Calculations on CsLuZn3Se5 (space group R3m) with DD-RSH-CAM with spin-orbit coupling yield a computed minimum direct energy gap less the fundamental gap with the dielectric-dependent range-separated hybrid DD-RSH-CAM of 0.07 eV.